crystal & space group & method & a [angstrom] & unit-cell parameter c [angstrom] \\
\hline
Co₅RhTi₂ & No. 139 & PBEsol & 5.062 & 7.173 \\